DFT results

Q: What does r2SCAN meta-GGA give for a V2H(210) slab (P42/mnm, no. 136)?
A: The E_vac − EF is 3.80 eV.

Q: What does r²SCAN with the coupling to phonons give for Ti9N8 (P-31m, no. 162) (spin-orbit: if heavy)?
A: The γ (r2SCAN, with SOC correction if any) is 23.65 mJ/(mol K²).

Q: What does rev-vdW-DF2 give for MgHfSb2F12 (P3, no. 143)?
A: The ΔEf is -3.06 eV atom⁻¹.

Q: What does r2SCAN meta-GGA give for YZr2Co2NiSb3 (P3m1)?
A: The bulk modulus is 125 GPa.

Task: estimate the r2SCAN meta-GGA result for Ta2AuC (P63/mmc, no. 194).
Answer: calculated energy gap 0.00 eV

Q: What does r²SCAN+rVV10 give for In3GaS4 (Pm)?
A: The bulk modulus is 35 GPa.

Task: estimate the Ziman's formula (on r²SCAN's electron-phonon coupling, with PBEsol's spin-orbit correction) result for Hf2ZrB2C2 (R3m) (spin-orbit: if heavy).
Answer: relative temperature coefficient of the electron-phonon resistivity, d(ln ρ)/dT, at 300 K 0.507 % per K

Task: estimate the r2SCAN meta-GGA result for InSbTeSe2 (R3m).
Answer: magnetic moment 0.00 μB/atom

Q: What does r2SCAN meta-GGA give for ZrTiB4 (P6/mmm, no. 191)?
A: The average volume per atom is 9.4 Å³ per atom.

Task: estimate the r²SCAN+U result for LiBeCr(PO4)2 (P3, no. 143).
Answer: shear modulus G 70 GPa and modulus of elasticity 181 GPa

Task: estimate the HSE06 hybrid DFT result for SnGe5O12 (P-31m).
Answer: calculated energy gap 3.31 eV

Task: estimate the r2SCAN meta-GGA result for InGa3N4 (Cmc21).
Answer: maximum directional lattice thermal conductivity at 300 K from the Boltzmann transport equation with r2SCAN 74.03 W/m-K

Q: What does r2SCAN meta-GGA give for NiPb2 (P42/mnm, no. 136)?
A: The average volume per atom is 24.3 Å³ per atom.

Task: estimate the r2SCAN meta-GGA result for CdHfN2 (P3m1, no. 156).
Answer: density 9.71 g/cm3, decomposition energy (negative if stable) 129 meV per atom and cohesive energy Ec 5.22 eV atom⁻¹

Q: What does r2SCAN meta-GGA give for HgZnSi2As4 (I-42m, no. 121)?
A: The density is 5.67 g/cm3, the decomposition energy (negative if stable) is 94 meV per atom and the cohesive energy Ec is 2.93 eV atom⁻¹.

Task: estimate the r²SCAN+rVV10 result for PbPoO3 (Cc, no. 9).
Answer: calculated energy gap 2.85 eV

Q: What does r2SCAN meta-GGA give for ZnAl2Zr7N11 (Cm, no. 8)?
A: The average volume per atom is 12.2 Å³ per atom.

Q: What does r2SCAN meta-GGA give for Sc2MgB2O2 (R-3m, no. 166)?
A: The density is 3.90 g/cm3, the cohesive energy Ec is 6.12 eV atom⁻¹ and the total DOS at the Fermi energy is 0.341 per eV per atom.

Q: What does r²SCAN+U give for CuCoO2 (P63/mmc, no. 194) (without spin polarization)?
A: The density is 6.52 g/cm3.

Q: What does HSE06 hybrid DFT give for Cs4TlInSb4 (Pnma, no. 62)?
A: The calculated smallest direct band-gap energy Eg,dir is 1.28 eV.

Q: What does r²SCAN+rVV10 give for a Cd2GaAsS2(01-13) slab (P3m1, no. 156)?
A: The specific surface energy is 0.71 J m-2.

Task: estimate the r2SCAN meta-GGA result for IrO2 (Pa-3).
Answer: shear modulus G 159 GPa and modulus of elasticity 410 GPa

Q: What does r2SCAN meta-GGA give for Y5RhAu9 (I4mm)?
A: The density is 12.49 g/cm3, the decomposition energy (negative if stable) is 38 meV per atom, the cohesive energy Ec is 4.66 eV atom⁻¹ and the total DOS at the Fermi energy is 0.37 per eV per atom.

Task: estimate the DFT (PBEsol) result for a Pd2Al(210) slab (Fm-3m, no. 225).
Answer: specific surface energy 1.48 J m-2

Q: What does HSE06+D3 give for SiSe2 (P-3m1, no. 164)?
A: The magnetic moment is 0.00 μB/atom.

Task: estimate the r2SCAN meta-GGA result for Sc3Mg7N2 (R-3m, no. 166).
Answer: average volume per atom 19.1 Å³ per atom

Task: estimate the r2SCAN meta-GGA result for ilmenite FeTiO3.
Answer: density 4.91 g/cm3, decomposition energy (negative if stable) 28 meV per atom and cohesive energy Ec 6.12 eV atom⁻¹
Measurements on it find a density of 4.7 g/cm³ (ilmenite, specific gravity).

Q: What does r2SCAN meta-GGA give for pyrite-type NiSe2?
A: The bulk modulus is 77 GPa.

Q: What does Boltzmann equation in r²SCAN+rVV10, with Ga's mass set to 27 give for GaAl4As5 (Cmc21, no. 36) (temperature: 300, mass of: Ga, mass: 27.0)?
A: The Tr(κph)/3 at T = 300 K from the phonon Boltzmann equation at the r2SCAN level, with one atomic species assigned a different mass is 63.21 W/m-K, the r2SCAN Boltzmann-transport lattice thermal conductivity κl along the best-conducting direction at 300 K after mass substitution on one element is 67.65 W/m-K, the minimum over directions of the lattice thermal conductivity κl at 300 K from r2SCAN Boltzmann transport with mass substitution on one element is 55.07 W/m-K, the lattice thermal conductivity anisotropy κ_max/κ_min at 300 K with one element's mass changed (BTE, r2SCAN) is 1.23, the mean phonon thermal conductivity of the isotopically pure crystal at 300 K from the Boltzmann transport equation in r2SCAN, with the mass of one element altered is 63.35 W/m-K and the average frequency-normalised phonon broadening at 300 K from Boltzmann transport in r2SCAN with a modified mass for one element is 0.28 %.

Q: What does r2SCAN meta-GGA give for In6Ga (P4/mmm)?
A: The ΔEf is 0.03 eV atom⁻¹.

Q: What does r²SCAN+D4 give for Lu2GeI2 (R-3m)?
A: The bulk modulus is 26 GPa.

Q: What does r2SCAN meta-GGA give for LiPd2P (Fm-3m, no. 225)?
A: The average volume per atom is 13.0 Å³ per atom.